Calculated properties

HfZrO4 (Pc), Y on Zr's site next to interstitial H, polar orthorhombic phase, Hf and Zr in alternate (001) planes, charge +1, spin 1/2, about C1 symmetry, nucleus: O with 2 Hf at 2.06 to 2.33 Å, 1 Zr at 2.20 Å and 1 O at 2.34 Å, 2.34 Å from the atom with the most spin | HSE (remark: a lower, rearranged state exists) | principal component of A(¹⁷O) with the smallest absolute value: 9.62 MHz | ¹⁷O principal hyperfine coupling constant (middle by magnitude): 10.7 MHz | largest-magnitude principal value of the ¹⁷O hyperfine tensor: -151 MHz | core contribution to the ¹⁷O Fermi contact term: 46.4 MHz
SiO2 on Si0.5Ge0.5(001) strained to the silicon lattice, Si dangling bond (backed by two Si and one Ge, a centre of the Pb family) near the interface, 0.9 Å into the Si0.5Ge0.5 from interface 1, total charge 0, reaction: Si-H + H2O → Si-OH + H2 | RPBE + transition-state theory with a kT/h prefactor (remark: one path at one site in one model; not checked against measurements) | log10 of the reverse-reaction rate per second with zero-point vibrational energy correction, 125 °C: -8.9 | log10 of the reverse-reaction rate per second with zero-point vibrational energy correction, 400 °C: 0.2
CuCp adsorbed on Al/Cu-terminated θ-CuAl2(101) | rev-vdW-DF2 (remark: this method missed its lab check) | formation energy referenced to solid Cu and gas-phase CH4 and H2: 5.10 eV
polar orthorhombic (Pca21) Hf0.5Zr0.5O2 with Al on 6.25% of the cation sites and H on 3.12% of the anion sites, stress-free, one quasi-random Hf15Zr15Al2O62H2 cell, lowest unconstrained path found for polarization reversal in 32 formula units | HSE06 on r2SCAN+rVV10 geometries (remark: not checked against measurements) | polarization reversal barrier: 39.4 meV per formula unit
reaction Ni(acac)2* → Ni(CH3C(O)CC(CH3)O)(acac)* + H* on Al/Ni-terminated NiAl(110) precovered with 11.0 H per nm², 1.64 nm² cell, acac: acetylacetonate | rev-vdW-DF2 | breaking C-H bond distance at the TS: 1.62 angstrom | imaginary frequency of the transition state (magnitude, rigid slab): 849 cm⁻¹ | Q_ads^TS (Bader, net): -1.47 e | zero-point energy contribution to the forward activation barrier: -0.16 eV
amorphous In-Zn oxide (In:Zn = 5:1), nearest metal to an H on metal at an O vacancy holding one H (charge -1; with two electrons trapped on metals) | r2SCAN ΔSCF (remark: not checked against measurements; a learned potential made the glass; without the cell's charged background, about 0.2 eV higher per unit of positive charge; most sites may ionize in a larger cell; some sites aren't minima in HSE06; most sites are probably less stable than at charge +1) | In 3d BE shift vs. the defect-free film's In mean (average of 11 In sites): -0.05 eV | In 3d CLS (min. of 11 In sites, site BE minus average In BE in the defect-free film): -0.62 eV | In 3d core-level binding energy shift relative to the In average in the defect-free film (maximum over 11 sites where the atom is In): 0.41 eV | chemical shift of the In 3d binding energy with respect to its average in the defect-free film, averaged over the 7 In atoms bound to 4 O and 1 H: 0.05 eV | chemical shift of the In 3d binding energy with respect to its average in the defect-free film, averaged over the 3 In atoms bound to 5 O and 1 H: -0.27 eV
B1-phase AlN with Mg occupying 4.17% and Ge occupying 4.17% of cation sites, 0 GPa, Al44Mg2Ge2N48 quasirandom supercell, single configuration | HSE06 on r2SCAN+rVV10 geometries (remark: the same calculation in r2SCAN+rVV10 missed its lab check) | relative energy with respect to the wurtzite phase: 316.5 meV per formula unit
Pb-doped Sr4Ti3O10 (Ruddlesden-Popper phase, 1 Sr replaced per 2 formula units), stress-free, space group P1, the ideal Ruddlesden-Popper cell's axes a ≤ b, single domain at 0 K and fixed strain | LDA (remark: the same calculation in r2SCAN+rVV10 missed its lab check; functionals disagree over twofold along one direction; the cell is polar, so this may be a frozen ferroelectric's response) | average static dielectric constant: 151 | static relative permittivity along the a axis: 224 | static permittivity εb: 177 | static εr along c: 52.1